Simulation summary

When SiCl(CH3)2(OCH3) + CH3OH → SiCl(CH3)(OCH3)2 + CH4 (gas-phase protonolysis) is calculated with transition-state theory with Eckart tunneling on PW6B95-D3(BJ)//ωB97X-D3(BJ) (remark: the same calculation in ωB97M-V missed its lab check on rates), the log10(k∞/cm³ molecule⁻¹ s⁻¹) at 100 °C is -36.9, the log10(k∞/cm³ molecule⁻¹ s⁻¹) at 200 °C is -32.4, the log10(k∞/cm³ molecule⁻¹ s⁻¹) at 300 °C is -29.5 and the log10(k∞/cm³ molecule⁻¹ s⁻¹) at 400 °C is -27.3. We ran r²SCAN+rVV10 on Ho-doped polar orthorhombic ZrO2 (Pca2₁) with Ho on 12.5% of cation sites and charge-compensating vacancies on 3.12% of O sites (relaxed lattice parameters and positions (zero stress), one Zr28Ho4O62 SQS, no configurational averaging) (remark: a more distorted form of the stress-free polar phase is lower) and found that its mean static dielectric constant at fixed strain is 25.5, its static dielectric constant for E ∥ a (long axis), clamped cell is 20.6, its b-axis static k value at fixed strain is 25.2 and its static dielectric constant parallel to the polarization axis c at constant strain is 30.8.